Simulation summary

Calculations on CoIr [P$\bar{3}$m1] (2 + 2 superlattice) with WC yield a net magnetic moment μ of 0.8 Bohr magnetons per atom.
Calculations on Cd2MnNiO4 [P3m1] (1 + 1 superlattice) with LDA (remark: not the ground state) yield a net magnetic moment μ of 0.8 Bohr magnetons per atom.
With MS2, we obtain for Ti$_{4}$CoNiCu$_{2}$ [P4mm] (1 + 1 superlattice) a net magnetic moment μ of 0.2 Bohr magnetons per atom.
Calculations on MnCuCdIn [P4mm] with PBEsol yield a net magnetic moment μ of 0.8 Bohr magnetons per atom.
With HSE03, we obtain for PrSbTe [P4/nmm] a net magnetic moment μ of 0.7 Bohr magnetons per atom.
With r2SCAN, we obtain for MnFeNi [I4mm] a net magnetic moment μ of 2.2 Bohr magnetons per atom.
With PBE, we obtain for YNiCo [Imma] a net magnetic moment μ of 0.3 Bohr magnetons per atom.
Calculations on Mn$_{2}$FeCoPt$_{2}$Ni$_{2}$ [P4mm] (2 + 2 superlattice) with PBE yield a net magnetic moment μ of 1.7 Bohr magnetons per atom.
Calculations on ordered EuS$_{0.5}$Te$_{0.5}$ [P4/mmm] with PBE yield a net magnetic moment μ of 3.5 Bohr magnetons per atom.
With PBE, we obtain for Ni [Fm-3m] a net magnetic moment μ of 0.6 Bohr magnetons per atom. As measured, it has a saturation moment per atom of 0.6 μB (bulk).
With WC, we obtain for Ti$_{2}$CuRuNi$_{2}$Al$_{2}$ [P4mm] (2 + 2 superlattice) a net magnetic moment μ of 0.0 Bohr magnetons per atom.
Calculations on WVSeSTe$_{2}$ [P3m1] (1 + 1 superlattice) with LDA yield a net magnetic moment μ of 0.1 Bohr magnetons per atom.
With PBE, we obtain for monoclinic Fe2NiPtB4 [Pm, No. 6] (2/2 superlattice) a net magnetic moment μ of 0.1 Bohr magnetons per atom.
Calculations on Ni$_{2}$MnFe [P$\bar{6}$m2] (1 + 1 superlattice) with WC yield a net magnetic moment μ of 0.7 Bohr magnetons per atom.
With r2SCAN, we obtain for MnPtTeSe [Pmma] (1 + 1 superlattice) (remark: not the ground state) a net magnetic moment μ of 1.0 Bohr magnetons per atom.
Calculations on MnFe$_{3}$Ni$_{3}$Co [Pmm2] (2 + 2 superlattice) with LDA yield a net magnetic moment μ of 1.6 Bohr magnetons per atom.